DFT results

[r2SCAN meta-GGA] CaIr2P2 (No. 154): Ir–P nearest-neighbor distance = 2.24 Å, Ca–P nearest-neighbor distance = 3.00 Å
[r2SCAN meta-GGA] Ce2CuPuS5 (No. 36): Cu–S nearest-neighbor distance = 2.26 Å, Pu–S nearest-neighbor distance = 2.75 Å, Ce–S nearest-neighbor distance = 2.92 Å
[r2SCAN meta-GGA] YScGa4 (Immm): minimum Ga–Ga interatomic distance = 2.39 Å, Sc–Ga nearest-neighbor distance = 3.08 Å, Y–Ga nearest-neighbor distance = 3.09 Å
[r2SCAN+U+rVV10] MnBr4 (No. 13): Mn–Br nearest-neighbor distance = 2.41 Å
[r2SCAN meta-GGA] Pd3AgAu4 (No. 139): Pd–Au nearest-neighbor distance = 2.82 Å, Ag–Au nearest-neighbor distance = 2.86 Å
[r2SCAN meta-GGA] Pd4Pt3Ga (No. 12): Pd–Ga nearest-neighbor distance = 2.72 Å, Pd–Pt nearest-neighbor distance = 2.73 Å
[r2SCAN meta-GGA] Ca2IrSi2 (No. 127): minimum Si–Si interatomic distance = 2.44 Å, Ir–Si nearest-neighbor distance = 2.52 Å, Ca–Si nearest-neighbor distance = 2.88 Å
[r2SCAN+U] NaCeSnCl6 (No. 163): Ce–Cl nearest-neighbor distance = 2.77 Å, Na–Cl nearest-neighbor distance = 2.79 Å, Sn–Cl nearest-neighbor distance = 2.86 Å
[r2SCAN meta-GGA] Hf2InB (No. 194): Hf–B nearest-neighbor distance = 2.34 Å, Hf–In nearest-neighbor distance = 3.19 Å
[r2SCAN meta-GGA] Sr2MnPt3Ga4 (P-4m2): Pt–Ga nearest-neighbor distance = 2.55 Å, Mn–Ga nearest-neighbor distance = 2.59 Å, Sr–Ga nearest-neighbor distance = 3.30 Å
[r2SCAN meta-GGA] CaIr2In7 (No. 139): Ir–In nearest-neighbor distance = 2.71 Å, Ca–In nearest-neighbor distance = 3.25 Å
[r2SCAN meta-GGA] Ni3Zn2Ge (No. 164): Ni–Ge nearest-neighbor distance = 2.45 Å, Ni–Zn nearest-neighbor distance = 2.45 Å
[r2SCAN+rVV10] Sr6Si2NH (P21/c): Sr–N nearest-neighbor distance = 2.52 Å, Sr–H nearest-neighbor distance = 2.72 Å, Sr–Si nearest-neighbor distance = 3.17 Å
[r2SCAN meta-GGA] Mg4PdGa2 (No. 65): Mg–Ga nearest-neighbor distance = 2.75 Å, Mg–Pd nearest-neighbor distance = 2.78 Å
[r2SCAN+rVV10] Sr4Au2Bi5 (No. 10): minimum Au–Au interatomic distance = 2.78 Å, Au–Bi nearest-neighbor distance = 2.96 Å, Sr–Au nearest-neighbor distance = 3.22 Å, minimum Bi–Bi interatomic distance = 3.29 Å, Sr–Bi nearest-neighbor distance = 3.43 Å
[r2SCAN meta-GGA] Sc4Pt2Zn3 (No. 164): minimum Zn–Zn interatomic distance = 2.63 Å, Sc–Pt nearest-neighbor distance = 2.68 Å, Sc–Zn nearest-neighbor distance = 2.81 Å
[r2SCAN meta-GGA] LaAlGe2 (No. 63): Al–Ge nearest-neighbor distance = 2.49 Å, La–Ge nearest-neighbor distance = 3.19 Å
[r2SCAN+rVV10] RbTl2ZnBr5 (I4/mcm): Zn–Br nearest-neighbor distance = 2.40 Å, Tl–Br nearest-neighbor distance = 3.29 Å, Rb–Br nearest-neighbor distance = 3.60 Å
[r2SCAN meta-GGA] Co2FeAl (No. 123): Co–Al nearest-neighbor distance = 2.45 Å, Co–Fe nearest-neighbor distance = 2.45 Å
[r2SCAN meta-GGA] ScHf2Zr3N6 (No. 12): Hf–N nearest-neighbor distance = 2.24 Å, Sc–N nearest-neighbor distance = 2.24 Å, Zr–N nearest-neighbor distance = 2.29 Å
[r2SCAN meta-GGA] Ni2PdB (Cmcm): Ni–B nearest-neighbor distance = 2.03 Å, Pd–B nearest-neighbor distance = 2.27 Å
[r2SCAN meta-GGA] Rh2GeBi (No. 26): Rh–Ge nearest-neighbor distance = 2.37 Å, Rh–Bi nearest-neighbor distance = 2.68 Å
[r2SCAN+U] SrAgPuCl6 (P-31c): Pu–Cl nearest-neighbor distance = 2.74 Å, Ag–Cl nearest-neighbor distance = 2.81 Å, Sr–Cl nearest-neighbor distance = 2.89 Å
[r2SCAN meta-GGA] Sc2VCo5B2 (No. 127): Co–B nearest-neighbor distance = 2.07 Å, V–Co nearest-neighbor distance = 2.49 Å, Sc–B nearest-neighbor distance = 2.51 Å
[r2SCAN meta-GGA] Mn3Ir (P4/mmm): minimum Mn–Mn interatomic distance = 2.64 Å, Mn–Ir nearest-neighbor distance = 2.65 Å
[r2SCAN meta-GGA] CsSbF6 (R-3m): Sb–F nearest-neighbor distance = 1.90 Å, Cs–F nearest-neighbor distance = 3.12 Å
[r2SCAN meta-GGA] ZrRhPdGa (No. 119): Rh–Ga nearest-neighbor distance = 2.79 Å, Zr–Pd nearest-neighbor distance = 2.79 Å, Zr–Rh nearest-neighbor distance = 2.79 Å
[r2SCAN+U] Ca2TiWO6 (No. 14): Ti–O nearest-neighbor distance = 1.94 Å, W–O nearest-neighbor distance = 2.00 Å, Ca–O nearest-neighbor distance = 2.35 Å
[r2SCAN meta-GGA] Li3SmS3 (No. 148): Li–S nearest-neighbor distance = 2.44 Å, Sm–S nearest-neighbor distance = 2.79 Å
[r2SCAN meta-GGA] Ra2PbTeO6 (No. 225): Te–O nearest-neighbor distance = 1.94 Å, Pb–O nearest-neighbor distance = 2.43 Å, Ra–O nearest-neighbor distance = 3.10 Å
[r2SCAN meta-GGA] Sc6Pd2Zn (No. 71): Sc–Pd nearest-neighbor distance = 2.61 Å, Sc–Zn nearest-neighbor distance = 2.86 Å
[r2SCAN meta-GGA] HoV6Sn6 (P6/mmm): minimum V–V interatomic distance = 2.73 Å, V–Sn nearest-neighbor distance = 2.78 Å, Ho–Sn nearest-neighbor distance = 3.03 Å